Simulation summary

Compound, Space group, Method, Result
hexagonal TaHf2N3, "P-6m2, #187", r²SCAN, formation energy per atom -1.4 eV/atom
tetragonal In2AlNAs2, "I-4m2, #119", r²SCAN, unit-cell parameter a 3.960 Å; c 16.67 Å; density ρ 5.343 g cm⁻³; mean NN distance 2.345 Å